Simulation summary

bare AlN(10-10), Cl atom (bonded to Cl) of intact adsorbed Cl2, coverage 1.08 per nm² / r2SCAN+rVV10 (remark: at best metastable, as a reacted form is lower) / Cl–Cl bond length 2.24 Å / vertical distance above the highest heavy atom of the adsorbate-free surface 3.7 Å